Formula & Space group & Case & Theory & Result & experiment \\
\hline
Cd1 Hf1 O3 & #155 & - & r2SCAN & energy of formation -2.72 eV per atom & - \\
Zr2Mn2TlAl & Cmcm & - & r2SCAN & net moment 0.00 μB per atom & - \\
CsV2F6 & Imma & - & r2SCAN+U & energy of formation -3.19 eV per atom & - \\
As1 F3 & #161 & - & r2SCAN+D4 & volume 16.9 Å³ per atom & - \\
Ag2MoO4 & Fd-3m & - & r2SCAN+rVV10 & density 6.32 g/cm³; energy above competing phases -17 meV/atom; cohesive energy 4.72 eV/atom & density 6.18 g/cm³ (cubic, 298 K) \\
Li1 Nd1 S2 & #141 & - & r2SCAN & volume 22.7 Å³ per atom & - \\
Mn5 O8 & #166 & - & r2SCAN & energy of formation -1.97 eV per atom & - \\
Ag1 Fe1 Mn2 Se4 & #82 & - & r2SCAN & energy of formation -0.62 eV per atom & - \\
Ge1 N2 Zn1 & #122 & - & HSE06 & computed least direct gap 3.04 eV & Ge1 N2 Zn1 (orthorhombic, Pna21): band gap 3.3 eV (direct) \\
Ag1 Cu1 F6 Rb2 & #225 & - & PBE & volume 15.9 Å³ per atom & - \\
H2 K1 N1 & #11 & gap: G0W0, wavelength: 589, thickness: 500 & G₀W₀@r2SCAN & computed band gap by G0W0 to which the spectrum is moved 5.04 eV & - \\
hexagonal RbMnCl$_{3}$ & - & - & r2SCAN+U & volume 26.6 Å³ per atom & - \\
Li2Mn3F12 & P-1 & - & r2SCAN+U & largest atomic moment 3.33 μB; magnetisation 0.63 T; lead of parallel spins over the best other order 3 meV per magnetic atom & - \\
Cl1 F3 & #2 & - & diffusion Monte Carlo on cohesion (with LDA's fixed nodes) & cohesive energy by diffusion Monte Carlo 1.43 eV per atom & - \\
B3 H1 O5 & #4 & - & r2SCAN & energy of formation -2.27 eV per atom & - \\
Hg1 Sn3 & #166 & - & r2SCAN+rVV10 & density 8.78 g/cm³; energy above competing phases 126 meV/atom; cohesive energy 2.66 eV/atom; states at Fermi level 0.48 per eV per atom & - \\